DFT results

rev-vdW-DF2 run on Mo2SSe2Te (P3m1) finished: volume = 20.9 Å³/atom
DFT (PBEsol) run on GeSb2Te4 (I-4m2) finished: volume = 30.7 Å³/atom
r2SCAN meta-GGA run on Ta4VPd (Amm2) finished: volume = 16.7 Å³/atom
PET-OMat-S (machine-learned potential) run on MnFe2CoNi (Fmm2), under uniaxial strain of -1% in the [010] direction finished: volume = 11.2 Å³/atom